Relaxed structures from a DFT study of N on O's site next to Si on Ga's site in Ga2O3 (C2/m); at a 4-fold site of O and a 4-fold site of Ga

They can include metastable forms, forms that only their symmetry keeps from distorting, and reference structures, such as a clean host or a free molecule. Many lattices were held, and may come from another functional. Learned potentials proposed many of the starting structures, and made any amorphous part.

A supercell with the defect (31 Ga, 1 N, 47 O and 1 Si atoms), relaxed in r2SCAN:
80
Lattice="-7.5171 -1.5199 5.6388 -6.1283 7.5996 -0.0022 -4.7395 -7.5996 -5.6432" pbc="T T T"
O -8.848 -3.061 -5.302
Ga -6.941 -6.085 -4.59
Ga -6.945 -3.045 -4.613
O -5.039 -6.077 -4.283
O -11.168 -1.532 -4.286
Ga -4.06 -4.547 -4.002
Ga -10.159 -3.036 -3.962
Ga -10.19 -0.007 -3.997
O -7.309 -1.512 -3.452
O -7.303 -7.604 -3.424
O -7.301 -4.555 -3.438
O -9.664 -6.089 -2.188
O -9.677 -3.038 -2.195
O -3.618 -1.484 -2.203
O -9.722 -0.033 -2.237
O -9.729 3.088 -2.242
Ga -6.809 -4.544 -1.661
Ga -12.968 -3.065 -1.701
Ga -6.856 -1.472 -1.678
Ga -12.943 0.009 -1.644
Si -6.857 1.526 -1.631
O -11.95 -4.575 -1.384
O -5.852 -2.986 -1.385
O -11.983 -1.54 -1.379
O -5.92 0.156 -1.425
O -11.938 1.531 -1.38
O -5.914 2.892 -1.419
Ga -9.974 1.527 -1.09
Ga -10.048 -7.603 -1.032
Ga -10.038 -4.559 -1.044
Ga -3.942 -3.027 -1.05
Ga -10.069 -1.517 -1.042
Ga -3.916 0.02 -1.037
N -8.095 1.525 -0.454
O -14.298 -3.056 -0.371
O -8.161 -1.534 -0.365
O -2.027 0.001 -0.356
O -8.168 4.592 -0.378
O -8.149 -4.56 -0.348
O -14.277 0.002 -0.293
O -4.109 -1.487 0.34
O -10.235 -0.026 0.334
O -4.092 1.521 0.35
O -10.237 3.071 0.326
O -10.198 -6.098 0.378
O -10.218 -3.05 0.356
O -16.333 -1.505 0.372
Ga -8.319 -3.022 1.042
Ga -8.3 0.05 0.96
Ga -8.303 2.991 0.954
Ga -8.337 6.069 1.043
Ga -14.455 -1.521 1.052
Ga -14.446 1.532 1.063
O -12.561 -4.544 1.346
O -6.412 -3.04 1.388
O -12.562 -1.51 1.383
O -6.393 -0.007 1.39
O -12.55 1.514 1.39
O -6.395 3.044 1.387
Ga -11.56 -3.032 1.649
Ga -11.538 3.036 1.644
Ga -5.415 -1.526 1.683
Ga -11.533 -0.001 1.654
Ga -5.418 1.519 1.682
O -8.683 -4.555 2.208
O -8.677 -1.497 2.18
O -8.713 1.519 2.191
O -8.698 4.527 2.168
O -14.764 0.006 2.385
O -11.072 -0.003 3.434
O -11.132 3.01 3.439
O -11.057 6.072 3.455
Ga -8.218 -1.529 3.954
Ga -8.216 1.507 3.951
Ga -14.35 3.011 3.975
O -7.213 -0.011 4.266
O -13.349 4.536 4.262
Ga -11.429 1.498 4.595
Ga -11.44 4.547 4.592
O -9.546 1.515 5.278

A supercell with the defect (31 Ga, 1 N, 47 O and 1 Si atoms), relaxed in HSE06:
80
Lattice="-7.5171 -1.5199 5.6388 -6.1283 7.5996 -0.0022 -4.7395 -7.5996 -5.6432" pbc="T T T"
O -8.843 -3.062 -5.294
Ga -6.932 -6.085 -4.588
Ga -6.94 -3.046 -4.612
O -5.03 -6.076 -4.286
O -11.158 -1.53 -4.291
Ga -4.061 -4.546 -4.001
Ga -10.163 -3.036 -3.966
Ga -10.19 -0.006 -3.997
O -7.287 -1.512 -3.451
O -7.278 -7.604 -3.423
O -7.277 -4.555 -3.437
O -9.687 -6.088 -2.191
O -9.703 -3.035 -2.198
O -3.644 -1.483 -2.203
O -9.745 -0.031 -2.236
O -9.752 3.089 -2.24
Ga -6.804 -4.543 -1.659
Ga -12.96 -3.064 -1.698
Ga -6.855 -1.472 -1.676
Ga -12.936 0.01 -1.643
Si -6.858 1.526 -1.629
O -11.955 -4.574 -1.379
O -5.86 -2.986 -1.379
O -11.989 -1.539 -1.374
O -5.929 0.155 -1.419
O -11.944 1.532 -1.375
O -5.923 2.893 -1.414
Ga -9.974 1.529 -1.092
Ga -10.05 -7.604 -1.036
Ga -10.041 -4.557 -1.047
Ga -3.948 -3.027 -1.047
Ga -10.074 -1.515 -1.041
Ga -3.912 0.02 -1.038
N -8.102 1.526 -0.456
O -8.153 -4.558 -0.359
O -14.301 -3.058 -0.382
O -8.165 -1.533 -0.374
O -2.025 0.001 -0.366
O -8.171 4.593 -0.388
O -14.279 0.001 -0.302
O -10.236 -0.029 0.346
O -10.237 3.074 0.339
O -10.196 -6.098 0.386
O -10.218 -3.049 0.367
O -16.33 -1.505 0.381
O -4.104 -1.486 0.351
O -4.085 1.52 0.357
Ga -8.319 -3.019 1.044
Ga -8.297 0.051 0.961
Ga -8.299 2.989 0.956
Ga -8.33 6.067 1.044
Ga -14.453 -1.523 1.05
Ga -14.446 1.535 1.06
O -12.554 -4.545 1.343
O -6.408 -3.039 1.383
O -12.561 -1.511 1.379
O -6.386 -0.005 1.385
O -12.549 1.513 1.385
O -6.386 3.044 1.38
Ga -11.567 -3.031 1.648
Ga -11.548 3.035 1.642
Ga -5.42 -1.525 1.679
Ga -11.543 -0.001 1.652
Ga -5.42 1.519 1.676
O -8.662 -4.556 2.207
O -8.653 -1.499 2.183
O -8.687 1.518 2.196
O -8.67 4.529 2.17
O -14.756 0.006 2.387
O -11.096 -0.003 3.432
O -11.155 3.006 3.437
O -11.082 6.07 3.452
Ga -8.209 -1.531 3.956
Ga -8.207 1.506 3.955
Ga -14.35 3.009 3.975
O -7.216 -0.012 4.271
O -13.355 4.532 4.264
Ga -11.426 1.496 4.594
Ga -11.443 4.543 4.588
O -9.545 1.515 5.269

A supercell with the defect (31 Ga, 1 N, 47 O and 1 Si atoms), relaxed in PBEsol:
80
Lattice="-7.5171 -1.5199 5.6388 -6.1283 7.5996 -0.0022 -4.7395 -7.5996 -5.6432" pbc="T T T"
O -8.847 -3.061 -5.303
Ga -6.937 -6.085 -4.587
Ga -6.943 -3.045 -4.61
O -5.034 -6.077 -4.281
O -11.163 -1.532 -4.285
Ga -4.058 -4.546 -3.998
Ga -10.158 -3.036 -3.961
Ga -10.188 -0.007 -3.994
O -7.315 -1.512 -3.452
O -7.308 -7.604 -3.425
O -7.306 -4.555 -3.438
O -9.658 -6.088 -2.189
O -9.672 -3.037 -2.195
O -3.611 -1.486 -2.203
O -9.713 -0.032 -2.235
O -9.72 3.087 -2.239
Ga -6.809 -4.545 -1.662
Ga -12.967 -3.064 -1.701
Ga -6.859 -1.475 -1.679
Ga -12.942 0.01 -1.647
Si -6.861 1.525 -1.631
O -11.953 -4.574 -1.384
O -5.855 -2.987 -1.388
O -11.986 -1.539 -1.38
O -5.92 0.149 -1.424
O -11.94 1.531 -1.381
O -5.914 2.898 -1.418
Ga -3.944 -3.028 -1.051
Ga -9.976 1.527 -1.089
Ga -10.049 -7.603 -1.037
Ga -10.04 -4.558 -1.046
Ga -10.072 -1.517 -1.044
Ga -3.913 0.019 -1.04
O -14.297 -3.055 -0.371
O -8.162 -1.533 -0.364
O -2.025 0.001 -0.355
N -8.103 1.525 -0.444
O -8.168 4.591 -0.377
O -8.149 -4.559 -0.348
O -14.277 0.002 -0.296
O -4.107 -1.488 0.34
O -10.239 -0.026 0.334
O -4.09 1.521 0.349
O -10.24 3.072 0.327
O -10.199 -6.098 0.376
O -10.219 -3.05 0.356
O -16.334 -1.506 0.37
Ga -8.32 -3.02 1.045
Ga -8.3 0.051 0.964
Ga -8.302 2.99 0.958
Ga -8.334 6.068 1.046
Ga -14.453 -1.523 1.05
Ga -14.446 1.534 1.062
O -12.558 -4.545 1.347
O -6.412 -3.038 1.388
O -12.561 -1.511 1.384
O -6.391 -0.005 1.391
O -12.549 1.515 1.39
O -6.392 3.044 1.388
Ga -11.542 3.037 1.645
Ga -11.562 -3.032 1.651
Ga -5.414 -1.524 1.683
Ga -11.537 -0.001 1.655
Ga -5.416 1.519 1.682
O -8.689 -4.556 2.206
O -8.684 -1.496 2.18
O -8.721 1.519 2.194
O -8.701 4.527 2.168
O -14.771 0.006 2.377
O -11.068 -0.003 3.434
O -11.127 3.011 3.439
O -11.051 6.072 3.454
Ga -8.216 -1.529 3.952
Ga -8.214 1.506 3.951
Ga -14.353 3.012 3.973
O -7.214 -0.012 4.265
O -13.352 4.535 4.26
Ga -11.427 1.498 4.592
Ga -11.442 4.547 4.589
O -9.544 1.515 5.279

A supercell with the defect (31 Ga, 1 N, 47 O and 1 Si atoms), relaxed in RPBE:
80
Lattice="-7.5171 -1.5199 5.6388 -6.1283 7.5996 -0.0022 -4.7395 -7.5996 -5.6432" pbc="T T T"
O -8.861 -3.061 -5.316
Ga -6.95 -6.085 -4.579
Ga -6.954 -3.046 -4.603
O -5.045 -6.078 -4.27
O -11.175 -1.535 -4.272
Ga -4.057 -4.547 -3.999
Ga -10.152 -3.037 -3.956
Ga -10.187 -0.008 -3.994
O -7.359 -7.605 -3.417
O -7.355 -4.555 -3.431
O -7.363 -1.512 -3.447
O -9.67 3.088 -2.251
O -9.607 -6.088 -2.193
O -9.62 -3.039 -2.201
O -3.558 -1.485 -2.211
O -9.664 -0.036 -2.246
Ga -6.814 -4.544 -1.664
Ga -12.976 -3.067 -1.707
Ga -6.865 -1.472 -1.682
Ga -12.949 0.01 -1.648
Si -6.861 1.525 -1.629
O -11.946 -4.576 -1.396
O -5.847 -2.985 -1.404
O -11.98 -1.542 -1.396
O -5.913 0.155 -1.433
O -11.93 1.53 -1.397
O -5.908 2.892 -1.426
Ga -10.03 -4.56 -1.052
Ga -3.934 -3.028 -1.063
Ga -10.064 -1.519 -1.054
Ga -9.962 1.525 -1.1
Ga -10.04 -7.602 -1.044
Ga -3.908 0.019 -1.048
O -14.287 -3.054 -0.358
O -8.151 -1.533 -0.351
N -8.088 1.524 -0.44
O -8.158 4.591 -0.365
O -8.137 -4.559 -0.333
O -14.267 0.003 -0.281
O -2.017 0 -0.342
O -10.228 -3.05 0.342
O -4.122 -1.488 0.326
O -10.248 -0.022 0.317
O -4.103 1.521 0.339
O -10.249 3.068 0.308
O -10.207 -6.099 0.367
O -16.343 -1.505 0.36
Ga -8.308 0.053 0.966
Ga -8.31 2.989 0.959
Ga -8.327 -3.02 1.055
Ga -14.461 -1.522 1.061
Ga -14.453 1.534 1.075
Ga -8.348 6.067 1.056
O -12.567 -4.544 1.359
O -6.417 -3.038 1.402
O -12.565 -1.51 1.398
O -6.401 -0.005 1.412
O -12.553 1.518 1.407
O -6.404 3.044 1.407
Ga -11.528 3.039 1.646
Ga -11.554 -3.032 1.652
Ga -5.408 -1.524 1.688
Ga -11.527 0.001 1.656
Ga -5.412 1.52 1.687
O -8.738 -4.554 2.216
O -8.734 -1.494 2.185
O -8.773 1.52 2.195
O -8.758 4.523 2.172
O -14.803 0.006 2.391
O -11.02 -0.003 3.429
O -11.077 3.014 3.433
O -11.001 6.074 3.449
Ga -8.227 -1.529 3.949
Ga -8.223 1.505 3.943
Ga -14.356 3.01 3.973
O -13.345 4.537 4.248
O -7.209 -0.012 4.253
Ga -11.421 1.5 4.584
Ga -11.433 4.55 4.583
O -9.536 1.515 5.29
